3C-SiC, point defect Y_Si, neutral, 1 unpaired electron | r2SCAN + T-matrix (remark: not checked against measurements; leaves out scattering by the defect's spin or reorientation) | f_res,min from the phonon scattering phase shifts, sharp or broad resonance 3.5 THz